First-principles data

Sb substituting for Bi in BiAgBa (space group No. 194) (1 out of 8) was studied in DFT-HSE06, where its computed HOMO-LUMO energy gap ΔEHL equals 0.076 eV.